First-principles data

formula; system; method; remark; result
a-In-Ga-O (cation ratio In:Ga = 1:2); "O atom (bonded to 1 In and 2 Ga; 2.66 Å from the defect) at an O vacancy holding one H (charge +1; as H on metal; the missing O was bonded to 1 In and 2 Ga; nearest metals Ga at 1.8 Å, Ga at 1.9 Å, In at 2.1 Å, Ga at 3.0 Å and Ga at 3.3 Å)"; DFT-r2SCAN; "not checked against measurements; a learned potential made the glass; without the cell's charged background, about 0.2 eV higher per unit of positive charge; with the core hole its sign may differ"; "initial-state O 1s core-level shift (CLS) from the mean O binding energy in the defect-free film 0.04 eV; O 1s BE shift (initial state only, same atom, defective minus pristine) 0.10 eV"
a-In-Ga-O (cation ratio In:Ga = 2:1); "O atom (bonded to 3 In and 1 Ga; 3.65 Å from the defect) at interstitial H (charge +1; as a hydroxyl; nearest metals In at 2.3 Å, Ga at 2.4 Å, Ga at 2.7 Å, In at 3.0 Å and In at 3.2 Å)"; DFT-r2SCAN; "not checked against measurements; a learned potential made the glass; without the cell's charged background, about 0.2 eV higher per unit of positive charge; with the core hole its sign may differ"; "initial-state O 1s core-level shift (CLS) from the mean O binding energy in the defect-free film 0.26 eV; O 1s BE shift (initial state only, same atom, defective minus pristine) 0.04 eV"
amorphous In-Ga-Zn-O (In:Ga:Zn = 3:2:1); "O atom (bonded to 2 In and 2 Ga; 3.87 Å from the defect) at an O vacancy with one H 2.0 Å away (charge -1; as H on metal; the missing O was bonded to 3 In and 1 Ga; the metals nearest to the vacant site are Ga at 1.8 Å, In at 1.8 Å, In at 2.2 Å, In at 2.4 Å and Ga at 3.8 Å)"; DFT-r2SCAN; "not checked against measurements; a learned potential made the glass; it may ionize in a larger cell; metals trap two of the electrons, and in HSE06 such forms are almost never as stable as charge +1; without the cell's charged background, about 0.2 eV higher per unit of positive charge; with the core hole its sign may differ"; "initial-state O 1s core-level shift (CLS) from the mean O binding energy in the defect-free film 0.32 eV; O 1s BE shift (initial state only, same atom, defective minus pristine) -0.11 eV"
amorphous In-Ga-Zn-O (In:Ga:Zn = 2:1:2); "O atom (bonded to 2 In and 1 Ga; to 1 In, 1 Ga and 1 Zn without the defect; 1.88 Å from the defect) at an O vacancy (charge +2; the missing O was bonded to 2 In and 1 Ga; nearest metals Ga at 2.0 Å, In at 2.2 Å, In at 2.5 Å, Ga at 3.3 Å and Zn at 3.6 Å)"; DFT-r2SCAN; "not checked against measurements; a learned potential made the glass; includes a lasting rearrangement of the glass; without the cell's charged background, about 0.2 eV higher per unit of positive charge; with the core hole its sign may differ"; "initial-state O 1s core-level shift (CLS) from the mean O binding energy in the defect-free film 0.11 eV; O 1s BE shift (initial state only, same atom, defective minus pristine) 0.48 eV"
amorphous In-Ga-Zn-O (In:Ga:Zn = 2:1:3); "O vacancy holding one H (charge -1; with two electrons trapped on metals)"; DFT-r2SCAN; "not checked against measurements; a learned potential made the glass; without the cell's charged background, about 0.2 eV higher per unit of positive charge; with the core hole its sign may differ; most sites may ionize in a larger cell; some sites aren't minima in HSE06; some sites include a lasting rearrangement of the glass; most sites are probably less stable than at charge +1"; "initial-state ΔE_B(O 1s) (mean for the defect's O neighbors within 4 Å, referenced to the same atoms in the defect-free cell, averaged over 25 sites) -0.05 eV; initial-state O 1s core-level shift (CLS) in binding energy, averaged over O within a 4 Å radius of the defect versus the same atoms in the pristine host, lowest among 25 defect sites -0.15 eV; ΔBE(O 1s) (initial state, with defect minus without for the same atoms, mean over O at r ≤ 4 Å from the defect, max over 25 sites) 0.12 eV"
a-In-Zn-O (cation ratio In:Zn = 1:5); "O atom (bonded to 2 In and 2 Zn; 3.15 Å from the defect) at interstitial H (charge -1; as H on metal; nearest metals Zn at 1.6 Å, In at 1.9 Å, Zn at 2.2 Å, Zn at 3.1 Å and In at 3.2 Å)"; DFT-r2SCAN; "not checked against measurements; a learned potential made the glass; usually not the lowest form at this charge; includes a lasting rearrangement of the glass; without the cell's charged background, about 0.2 eV higher per unit of positive charge; with the core hole its sign may differ"; "initial-state O 1s core-level shift (CLS) from the mean O binding energy in the defect-free film 0.18 eV; O 1s BE shift (initial state only, same atom, defective minus pristine) 0.14 eV"
amorphous In-Ga-Zn-O (In:Ga:Zn = 3:1:2); "O atom (bonded to 1 In, 1 Ga and 1 Zn; 2.69 Å from the defect) at an O vacancy holding one H (charge -1; as H on metal; the missing O was bonded to 3 In and 1 Ga; nearest metals In at 2.0 Å, Ga at 2.1 Å, In at 2.2 Å, In at 2.2 Å and Zn at 3.3 Å)"; DFT-r2SCAN; "not checked against measurements; a learned potential made the glass; it may ionize in a larger cell; metals trap two of the electrons, and in HSE06 such forms are almost never as stable as charge +1; without the cell's charged background, about 0.2 eV higher per unit of positive charge; with the core hole its sign may differ"; "initial-state O 1s core-level shift (CLS) from the mean O binding energy in the defect-free film 0.02 eV; O 1s BE shift (initial state only, same atom, defective minus pristine) 0.30 eV"
a-In-Zn-O (cation ratio In:Zn = 2:1); "O atom (bonded to 1 In and 3 Zn; 2.75 Å from the defect) at interstitial H (charge -1; as a hydroxyl; nearest metals In at 2.5 Å, Zn at 2.5 Å, In at 2.6 Å, In at 2.7 Å and In at 3.0 Å)"; DFT-r2SCAN; "not checked against measurements; a learned potential made the glass; it may ionize in a larger cell; metals trap two of the electrons, and in HSE06 such forms are almost never as stable as charge +1; without the cell's charged background, about 0.2 eV higher per unit of positive charge; with the core hole its sign may differ"; "initial-state O 1s core-level shift (CLS) from the mean O binding energy in the defect-free film -0.16 eV; O 1s BE shift (initial state only, same atom, defective minus pristine) 0.39 eV"
a-Ga-Zn-O (cation ratio Ga:Zn = 1:1); "O atom (bonded to 2 Ga and 1 Zn; 2.80 Å from the defect) at an O vacancy holding one H (charge -1; as H on metal; the missing O was bonded to 2 Ga and 1 Zn; nearest metals Ga at 1.9 Å, Zn at 2.1 Å, Ga at 2.6 Å, Zn at 3.0 Å and Zn at 3.1 Å)"; DFT-r2SCAN; "not checked against measurements; a learned potential made the glass; metals trap two of the electrons; without the cell's charged background, about 0.2 eV higher per unit of positive charge; with the core hole its sign may differ"; "initial-state O 1s core-level shift (CLS) from the mean O binding energy in the defect-free film -0.19 eV; O 1s BE shift (initial state only, same atom, defective minus pristine) -0.06 eV"
amorphous In-Ga-Zn-O (In:Ga:Zn = 4:1:1); "O atom (bonded to 1 In, 1 Ga and 1 Zn; 3.60 Å from the defect) at interstitial H (charge +1; as a hydroxyl; nearest metals Zn at 2.4 Å, Ga at 2.5 Å, In at 2.6 Å, In at 2.8 Å and In at 2.9 Å)"; DFT-r2SCAN; "not checked against measurements; a learned potential made the glass; without the cell's charged background, about 0.2 eV higher per unit of positive charge; with the core hole its sign may differ"; "initial-state O 1s core-level shift (CLS) from the mean O binding energy in the defect-free film -0.06 eV; O 1s BE shift (initial state only, same atom, defective minus pristine) 0.07 eV"
a-In-Ga-O (cation ratio In:Ga = 3:1); "O atom (bonded to 4 In; 3.89 Å from the defect) at an O vacancy holding two H (charge +2; as one H on metal and a hydroxyl; the missing O was bonded to 2 In and 2 Ga; nearest metals Ga at 1.8 Å, In at 2.4 Å, Ga at 2.4 Å, In at 2.4 Å and Ga at 3.4 Å)"; DFT-r2SCAN; "not checked against measurements; a learned potential made the glass; without the cell's charged background, about 0.2 eV higher per unit of positive charge; with the core hole its sign may differ"; "initial-state O 1s core-level shift (CLS) from the mean O binding energy in the defect-free film 0.38 eV; O 1s BE shift (initial state only, same atom, defective minus pristine) 0.14 eV"
amorphous Ga₂O₃; O atom (neighbours Ga at 1.80 Å (which has 4 O), Ga at 1.83 Å (4 O), Ga at 1.92 Å (5 O)), defect-free, quenched sample 5; DFT-r2SCAN; "not checked against measurements; a learned potential made the glass"; initial-state O 1s core-level shift (CLS) from the mean O binding energy in the defect-free film 0.34 eV
a-In-Zn-O (cation ratio In:Zn = 1:3); "O atom (bonded to 1 In and 3 Zn; 2.90 Å from the defect) at interstitial H (charge +1; as a hydroxyl; nearest metals Zn at 2.4 Å, Zn at 2.5 Å, Zn at 2.7 Å, In at 2.8 Å and Zn at 3.0 Å)"; DFT-r2SCAN; "not checked against measurements; a learned potential made the glass; without the cell's charged background, about 0.2 eV higher per unit of positive charge; with the core hole its sign may differ"; "initial-state O 1s core-level shift (CLS) from the mean O binding energy in the defect-free film -0.21 eV; O 1s BE shift (initial state only, same atom, defective minus pristine) 0.18 eV"
amorphous In-Ga-Zn oxide (In:Ga:Zn = 1:3:6); "O atom (bonded to 2 In and 2 Zn; 3.23 Å from the defect) at an O vacancy holding two H (charge +2; as one H on metal and a hydroxyl; the missing O was bonded to 3 In and 1 Zn; nearest metals In at 2.2 Å, In at 2.4 Å, Zn at 2.5 Å, In at 3.1 Å and In at 3.2 Å)"; DFT-r2SCAN; "not checked against measurements; a learned potential made the glass; without the cell's charged background, about 0.2 eV higher per unit of positive charge; with the core hole its sign may differ"; "initial-state O 1s core-level shift (CLS) from the mean O binding energy in the defect-free film 0.38 eV; O 1s BE shift (initial state only, same atom, defective minus pristine) 0.04 eV"
amorphous In₂O₃; "O atom (bonded to 4 In; 2.93 Å from the defect) at an O vacancy with one H 3.8 Å away (charge -1; as H on metal; the missing O was bonded to 3 In; the metals nearest to the vacant site are In at 1.8 Å, In at 1.9 Å, In at 2.2 Å, In at 3.5 Å and In at 3.5 Å)"; DFT-r2SCAN; "not checked against measurements; a learned potential made the glass; it may ionize in a larger cell; metals trap two of the electrons, and in HSE06 such forms are almost never as stable as charge +1; without the cell's charged background, about 0.2 eV higher per unit of positive charge; with the core hole its sign may differ"; "initial-state O 1s core-level shift (CLS) from the mean O binding energy in the defect-free film 0.23 eV; O 1s BE shift (initial state only, same atom, defective minus pristine) -0.12 eV"
amorphous In-Ga-Zn-O (In:Ga:Zn = 2:3:1); "O atom (bonded to 4 In; 2.83 Å from the defect) at an O vacancy (charge +2; the missing O was bonded to 2 In, 1 Ga and 1 Zn; nearest metals In at 2.3 Å, In at 2.6 Å, Zn at 2.7 Å, Ga at 2.7 Å and In at 3.4 Å)"; DFT-r2SCAN; "not checked against measurements; a learned potential made the glass; without the cell's charged background, about 0.2 eV higher per unit of positive charge; with the core hole its sign may differ"; "initial-state O 1s core-level shift (CLS) from the mean O binding energy in the defect-free film 0.23 eV; O 1s BE shift (initial state only, same atom, defective minus pristine) 0.08 eV"
amorphous In-Ga-Zn-O (In:Ga:Zn = 5:1:3); "O atom (bonded to 3 In and 1 Zn; 2.89 Å from the defect) at an O vacancy (charge +2; the missing O was bonded to 2 In and 2 Zn; nearest metals In at 2.1 Å, Zn at 2.2 Å, In at 2.6 Å, Zn at 2.8 Å and In at 3.4 Å)"; DFT-r2SCAN; "not checked against measurements; a learned potential made the glass; without the cell's charged background, about 0.2 eV higher per unit of positive charge; with the core hole its sign may differ"; "initial-state O 1s core-level shift (CLS) from the mean O binding energy in the defect-free film 0.40 eV; O 1s BE shift (initial state only, same atom, defective minus pristine) 0.10 eV"
a-Ga-Zn-O (cation ratio Ga:Zn = 1:5); "O atom (neighbours Ga at 1.84 Å (which has 4 O), Zn at 1.93 Å (4 O), Zn at 1.96 Å (4 O); 3.05 Å from the defect) at an O vacancy holding one H (charge +1; as H on metal; the missing O was bonded to 4 Zn; nearest metals Zn at 1.9 Å, Zn at 2.0 Å, Zn at 2.0 Å, Zn at 2.4 Å and Zn at 3.1 Å)"; DFT-r2SCAN; "not checked against measurements; a learned potential made the glass; without the cell's charged background, about 0.2 eV higher per unit of positive charge; with the core hole its sign may differ"; "initial-state O 1s core-level shift (CLS) from the mean O binding energy in the defect-free film -0.05 eV; O 1s BE shift (initial state only, same atom, defective minus pristine) -0.52 eV"
amorphous In-Ga-Zn-O (In:Ga:Zn = 1:3:2); "O atom (bonded to 1 In and 2 Ga; 2.35 Å from the defect) at an O vacancy (charge +2; the missing O was bonded to 1 In and 2 Ga; nearest metals Ga at 2.4 Å, In at 2.5 Å, Ga at 2.5 Å, Zn at 2.9 Å and Zn at 3.3 Å)"; DFT-r2SCAN; "not checked against measurements; a learned potential made the glass; without the cell's charged background, about 0.2 eV higher per unit of positive charge; with the core hole its sign may differ"; "initial-state O 1s core-level shift (CLS) from the mean O binding energy in the defect-free film 0.58 eV; O 1s BE shift (initial state only, same atom, defective minus pristine) 0.50 eV"
amorphous In-Ga-Zn-O (In:Ga:Zn = 3:1:1); "O atom (bonded to 3 In and 1 Ga; to 2 In and 1 Ga without the defect; 1.89 Å from the defect) at an O vacancy holding one H (charge -1; as H on metal; the missing O was bonded to 2 In and 1 Ga; nearest metals In at 2.0 Å, Ga at 2.2 Å, In at 2.3 Å, In at 3.4 Å and Ga at 3.6 Å)"; DFT-r2SCAN; "not checked against measurements; a learned potential made the glass; metals trap two of the electrons, and in HSE06 such forms are almost never as stable as charge +1; without the cell's charged background, about 0.2 eV higher per unit of positive charge; with the core hole its sign may differ"; "initial-state O 1s core-level shift (CLS) from the mean O binding energy in the defect-free film 0.07 eV; O 1s BE shift (initial state only, same atom, defective minus pristine) -0.01 eV"
amorphous In-Zn oxide (In:Zn = 1:2); "O atom (bonded to 3 Zn; 3.33 Å from the defect) at an O vacancy holding one H (charge -1; as H on metal; the missing O was bonded to 3 In and 1 Zn; nearest metals In at 2.2 Å, In at 2.2 Å, Zn at 2.3 Å, In at 2.3 Å and In at 3.1 Å)"; DFT-r2SCAN; "not checked against measurements; a learned potential made the glass; it may ionize in a larger cell; metals trap two of the electrons, and in HSE06 such forms are almost never as stable as charge +1; without the cell's charged background, about 0.2 eV higher per unit of positive charge; with the core hole its sign may differ"; "initial-state O 1s core-level shift (CLS) from the mean O binding energy in the defect-free film -0.41 eV; O 1s BE shift (initial state only, same atom, defective minus pristine) 0.17 eV"
amorphous In-Ga-Zn-O (In:Ga:Zn = 1:4:1); "O atom (bonded to 3 Ga; 3.05 Å from the defect) at an O vacancy holding one H (charge -1; as H on metal; the missing O was bonded to 2 Ga; nearest metals Ga at 1.9 Å, Ga at 2.3 Å, Zn at 2.6 Å, Ga at 2.9 Å and Zn at 3.0 Å)"; DFT-r2SCAN; "not checked against measurements; a learned potential made the glass; metals trap two of the electrons, and in HSE06 such forms are almost never as stable as charge +1; without the cell's charged background, about 0.2 eV higher per unit of positive charge; with the core hole its sign may differ"; "initial-state O 1s core-level shift (CLS) from the mean O binding energy in the defect-free film -0.28 eV; O 1s BE shift (initial state only, same atom, defective minus pristine) -0.29 eV"
a-Ga-Zn-O (cation ratio Ga:Zn = 1:2); "O atom (neighbours Ga at 1.85 Å (which has 4 O), Zn at 1.90 Å (4 O), Zn at 1.97 Å (4 O); 3.88 Å from the defect) at interstitial H (charge -1; as H on metal; nearest metals Ga at 1.6 Å, Ga at 2.4 Å, Zn at 3.0 Å, Zn at 3.2 Å and Zn at 3.3 Å)"; DFT-r2SCAN; "not checked against measurements; a learned potential made the glass; usually not the lowest form at this charge; includes a lasting rearrangement of the glass; without the cell's charged background, about 0.2 eV higher per unit of positive charge; with the core hole its sign may differ"; "initial-state O 1s core-level shift (CLS) from the mean O binding energy in the defect-free film -0.37 eV; O 1s BE shift (initial state only, same atom, defective minus pristine) -0.42 eV"
amorphous InGaZnO₄ generated with a cooling rate of 3 K/ps; "O atom (bonded to 1 In and 2 Ga; 2.65 Å from the defect) at interstitial H (charge -1; as H on metal; nearest metals Zn at 1.6 Å, Ga at 1.7 Å, Zn at 3.0 Å, Ga at 3.2 Å and In at 3.3 Å)"; DFT-r2SCAN; "not checked against measurements; a learned potential made the glass; usually not the lowest form at this charge; without the cell's charged background, about 0.2 eV higher per unit of positive charge; with the core hole its sign may differ"; "initial-state O 1s core-level shift (CLS) from the mean O binding energy in the defect-free film 0.08 eV; O 1s BE shift (initial state only, same atom, defective minus pristine) 0.02 eV"